## SnCs2Sb (space group Pmc21), recoil-free γ-ray resonance absorption by tin-119
r²SCAN+rVV10 results
Sn Mössbauer isomer shift with respect to CaSnO3 or SnO2: 2.46 mm/s
Sn quadrupole splitting: 1.10 mm/s
zz component of the Sn electric-field-gradient tensor in its principal axis system: -12.0 ×10²¹ V/m²
EFG asymmetry (Sn): 0.83

## NH4Sn(C2O4)F (space group P21/c), recoil-free γ-ray resonance absorption by tin-119
r²SCAN+rVV10 results
Sn Mössbauer isomer shift with respect to CaSnO3 or SnO2: 3.42 mm/s
Sn quadrupole splitting: 1.96 mm/s
zz component of the Sn electric-field-gradient tensor in its principal axis system: -23.3 ×10²¹ V/m²
EFG asymmetry (Sn): 0.29

## SnIn2Mg (space group P4/mmm), recoil-free γ-ray resonance absorption by tin-119
r²SCAN results
Sn Mössbauer isomer shift with respect to CaSnO3 or SnO2: 2.62 mm/s
Sn quadrupole splitting: -0.97 mm/s
zz component of the Sn electric-field-gradient tensor in its principal axis system: 11.7 ×10²¹ V/m²
EFG asymmetry (Sn): 0.00

## SnPdMgSc (space group F-43m), recoil-free γ-ray resonance absorption by tin-119
r²SCAN results
Sn Mössbauer isomer shift with respect to CaSnO3 or SnO2: 1.95 mm/s
Sn quadrupole splitting: 0.00 mm/s

## Ti4Sn2N (space group Pbam), 119Sn Mössbauer spectrum
r²SCAN results
Sn Mössbauer isomer shift with respect to CaSnO3 or SnO2: 1.79 mm/s
Sn quadrupole splitting: 1.56 mm/s
zz component of the Sn electric-field-gradient tensor in its principal axis system: -18.1 ×10²¹ V/m²
EFG asymmetry (Sn): 0.50

## Sn2Al2Ca (space group P-3m1), recoil-free γ-ray resonance absorption by tin-119
r²SCAN results
Sn Mössbauer isomer shift with respect to CaSnO3 or SnO2: 1.85 mm/s
Sn quadrupole splitting: 0.04 mm/s
zz component of the Sn electric-field-gradient tensor in its principal axis system: -0.53 ×10²¹ V/m²
EFG asymmetry (Sn): 0.00

## Eu2SnO4 (space group Pbam), 119Sn Mössbauer spectrum
r²SCAN results
Sn Mössbauer isomer shift with respect to CaSnO3 or SnO2: 0.58 mm/s
Sn quadrupole splitting: 1.15 mm/s
zz component of the Sn electric-field-gradient tensor in its principal axis system: -12.4 ×10²¹ V/m²
EFG asymmetry (Sn): 0.87

## SnGa2Au6 (space group C2/m), recoil-free γ-ray resonance absorption by tin-119
r²SCAN results
Sn Mössbauer isomer shift with respect to CaSnO3 or SnO2: 2.11 mm/s
Sn quadrupole splitting: -1.48 mm/s
zz component of the Sn electric-field-gradient tensor in its principal axis system: 17.7 ×10²¹ V/m²
EFG asymmetry (Sn): 0.21

## Sn2AgBaS6 (space group C2/c), recoil-free γ-ray resonance absorption by tin-119
r²SCAN+rVV10 results
Sn Mössbauer isomer shift with respect to CaSnO3 or SnO2: 1.35 mm/s
Sn quadrupole splitting: -1.18 mm/s
zz component of the Sn electric-field-gradient tensor in its principal axis system: 13.4 ×10²¹ V/m²
EFG asymmetry (Sn): 0.63

## Sn2CuPdY (space group I-4m2), recoil-free γ-ray resonance absorption by tin-119
r²SCAN results
Sn Mössbauer isomer shift with respect to CaSnO3 or SnO2: 1.67 mm/s
Sn quadrupole splitting: -0.72 mm/s
zz component of the Sn electric-field-gradient tensor in its principal axis system: 8.56 ×10²¹ V/m²
EFG asymmetry (Sn): 0.27

## Sr2SnGeTe5 (space group Cmc21), 119Sn Mössbauer spectrum
r²SCAN+rVV10 results
Sn Mössbauer isomer shift with respect to CaSnO3 or SnO2: 3.28 mm/s
Sn quadrupole splitting: 0.44 mm/s
zz component of the Sn electric-field-gradient tensor in its principal axis system: -5.21 ×10²¹ V/m²
EFG asymmetry (Sn): 0.22

## SnSc3Se2 (space group Immm), recoil-free γ-ray resonance absorption by tin-119
r²SCAN results
Sn Mössbauer isomer shift with respect to CaSnO3 or SnO2: 1.91 mm/s
Sn quadrupole splitting: -0.23 mm/s
zz component of the Sn electric-field-gradient tensor in its principal axis system: 2.56 ×10²¹ V/m²
EFG asymmetry (Sn): 0.70

## Nb8Sn2Ge (space group C2/m), 119Sn Mössbauer spectrum
r²SCAN results
Sn Mössbauer isomer shift with respect to CaSnO3 or SnO2: 1.49 mm/s
Sn quadrupole splitting: -0.15 mm/s
zz component of the Sn electric-field-gradient tensor in its principal axis system: 1.73 ×10²¹ V/m²
EFG asymmetry (Sn): 0.40

## Bi3SnY4 (space group Pm-3m), recoil-free γ-ray resonance absorption by tin-119
r²SCAN+rVV10 results
Sn Mössbauer isomer shift with respect to CaSnO3 or SnO2: 1.97 mm/s
Sn quadrupole splitting: 0.00 mm/s

## Rb4Cd3SnCl12 (space group Im-3m), 119Sn Mössbauer spectrum
r²SCAN+rVV10 results
Sn Mössbauer isomer shift with respect to CaSnO3 or SnO2: 4.24 mm/s
Sn quadrupole splitting: 0.00 mm/s

## Pt2PdSn (space group P4/mmm), 119Sn Mössbauer spectrum
r²SCAN results
Sn Mössbauer isomer shift with respect to CaSnO3 or SnO2: 1.51 mm/s
Sn quadrupole splitting: 0.02 mm/s
zz component of the Sn electric-field-gradient tensor in its principal axis system: -0.21 ×10²¹ V/m²
EFG asymmetry (Sn): 0.00

## HfZn2Sn (space group P4/mmm), 119Sn Mössbauer spectrum
r²SCAN results
Sn Mössbauer isomer shift with respect to CaSnO3 or SnO2: 1.73 mm/s
Sn quadrupole splitting: -1.58 mm/s
zz component of the Sn electric-field-gradient tensor in its principal axis system: 19.0 ×10²¹ V/m²
EFG asymmetry (Sn): 0.00

## KSnCO7P (space group P21), recoil-free γ-ray resonance absorption by tin-119
r²SCAN results
Sn Mössbauer isomer shift with respect to CaSnO3 or SnO2: -0.06 mm/s
Sn quadrupole splitting: 0.51 mm/s
zz component of the Sn electric-field-gradient tensor in its principal axis system: -6.03 ×10²¹ V/m²
EFG asymmetry (Sn): 0.40

## K2InSn2Cl7 (space group Imm2), 119Sn Mössbauer spectrum
r²SCAN+rVV10 results
Sn Mössbauer isomer shift with respect to CaSnO3 or SnO2: 3.85 mm/s
Sn quadrupole splitting: 1.16 mm/s
zz component of the Sn electric-field-gradient tensor in its principal axis system: -13.9 ×10²¹ V/m²
EFG asymmetry (Sn): 0.06

## Sn2Al2Au5 (space group P-1), recoil-free γ-ray resonance absorption by tin-119
r²SCAN results
Sn Mössbauer isomer shift with respect to CaSnO3 or SnO2: 2.35 mm/s
Sn quadrupole splitting: 0.68 mm/s
zz component of the Sn electric-field-gradient tensor in its principal axis system: -7.42 ×10²¹ V/m²
EFG asymmetry (Sn): 0.79

## Sn2La5Sb2 (space group Cmce), recoil-free γ-ray resonance absorption by tin-119
r²SCAN+rVV10 results
Sn Mössbauer isomer shift with respect to CaSnO3 or SnO2: 1.88 mm/s
Sn quadrupole splitting: -1.14 mm/s
zz component of the Sn electric-field-gradient tensor in its principal axis system: 13.7 ×10²¹ V/m²
EFG asymmetry (Sn): 0.15

## InSnBr2Cl (space group Imm2), 119Sn Mössbauer spectrum
r²SCAN+rVV10 results
Sn Mössbauer isomer shift with respect to CaSnO3 or SnO2: 3.83 mm/s
Sn quadrupole splitting: 1.72 mm/s
zz component of the Sn electric-field-gradient tensor in its principal axis system: -20.6 ×10²¹ V/m²
EFG asymmetry (Sn): 0.14

## ZnSnTeO6 (space group P-31c), 119Sn Mössbauer spectrum
r²SCAN results
Sn Mössbauer isomer shift with respect to CaSnO3 or SnO2: 0.15 mm/s
Sn quadrupole splitting: -0.65 mm/s
zz component of the Sn electric-field-gradient tensor in its principal axis system: 7.83 ×10²¹ V/m²
EFG asymmetry (Sn): 0.00

## SnCoSc (space group Pnma), recoil-free γ-ray resonance absorption by tin-119
r²SCAN results
Sn Mössbauer isomer shift with respect to CaSnO3 or SnO2: 1.61 mm/s
Sn quadrupole splitting: -0.75 mm/s
zz component of the Sn electric-field-gradient tensor in its principal axis system: 8.76 ×10²¹ V/m²
EFG asymmetry (Sn): 0.45